DFT results

CuPd2Ta (Pmmn, No. 59) by r²SCAN → formation enthalpy -0.3 eV atom⁻¹
Ag2SHCl (P4mm, No. 99) by r2SCAN+rVV10 → formation enthalpy -0.3 eV atom⁻¹